InAlNSb (R3m, No. 160), neutral antisite Al on the Sb sublattice, 28-atom simulation cell, with respect to the elemental phases | PBEsol (remark: doubtful: it includes the strain energy of another functional's geometry) | formation energy: 0.23 eV
InGaAlSb2As (Pm, No. 6), neutral antisite Sb on the Ga sublattice (site 1 of 2), 24-atom simulation cell, with respect to the elemental phases | PET-MAD-S 1.6 (machine-learned potential) | formation energy: 1.83 eV
LiZn (P4/mmm, No. 123), neutral missing Zn atom, Zn-rich limit, 32-atom supercell | PBEsol | formation energy: 0.41 eV
matlockite-type BaFCl (P4/nmm), neutral Ba vacancy, 24-atom cell, from the pure elements | r²SCAN | formation energy: 12.53 eV
CsRb (P4/mmm), neutral Cs vacancy, 32-atom cell, Cs-rich | PBE | formation energy: 0.35 eV
hcp Zr, neutral interstitial H, 36-atom simulation cell, with respect to the elemental phases | PET-OMAD-S (machine-learned potential) | formation energy: -0.74 eV
ordered W0.25Mo0.75N (P-6m2, No. 187), neutral missing Mo atom (site 1 of 2), 32-atom simulation cell, with respect to the elemental phases | LAK (remark: doubtful: it includes the strain energy of another functional's geometry) | formation energy: 0.13 eV
In2CO (R3m, No. 160), neutral missing In atom (next to 1 C and 3 O), 28-atom simulation cell, with respect to the elemental phases | PBE | formation energy: 1.48 eV